First-principles data

* gaseous BiI2⁺, singlet, cation of: bismuth diiodide: ωB97X-D3(BJ) Bi-I distance (center to ligand) 2.641 Å, I-Bi-I angle 100 degrees